Simulation summary

* tetragonal Cu2Ta3 (space group I4/mmm, no. 139): BEEF-vdW lowest zone-center optical phonon frequency (negative if imaginary) 95.79 cm⁻¹
* tetragonal HfS (space group I4_1md, no. 109), (001) biaxial strain, ε = -3%: LDA lowest zone-center optical phonon frequency (negative if imaginary) 133.0 cm⁻¹